{"formula": "PdNi7Ge7Si", "sg": "No. 6", "xc": "PBE", "ΔEf [eV/atom]": -0.3}
{"formula": "BaZrGe2", "sg": "No. 31", "case": "uniaxial strain ε = +2% along [010]", "xc": "PBEsol", "average volume per atom [A^3/atom]": 24}
{"formula": "CoNiAl2", "sg": "No. 123", "case": "P = 4.5 GPa", "xc": "EAM (force field)", "average volume per atom [A^3/atom]": 11}
{"formula": "Ti3GeO8", "sg": "Pm", "case": "-2% uniaxial strain along [010]", "xc": "PBEsol", "average volume per atom [A^3/atom]": 16}
{"formula": "CdZnPt2F12", "sg": "P-1", "case": "-4.5% biaxial strain in the (001) plane", "xc": "HSE06@PBE", "calculated smallest valence-to-conduction band gap at the same k-point [eV]": 4.110}
{"formula": "ordered Mo0.75W0.25Se2", "sg": "No. 25", "case": "(010)-plane biaxial strain: +1.5%, cell clamped out of plane", "xc": "LDA", "hole effective mass (harmonic mean over directions) [m₀]": 0.832}
{"formula": "NaNiF3", "sg": "Pnma", "xc": "r²SCAN", "net magnetic moment μ [Bohr magnetons per atom]": 0.0, "experiment": "NaNiF3 (phase not stated): saturation moment per atom = 0.0118 μB (in a saturating field, 77 K, weak ferromagnetic moment of canted antiferromagnet)"}
{"formula": "Mn2PBr", "sg": "No. 156", "case": "lattice parameters set to Mn2PI values", "xc": "rev-vdW-DF2", "mean nearest-neighbor separation [angstrom]": 2.366, "mean Br-site bond distance (CN = 3) [angstrom]": 2.600}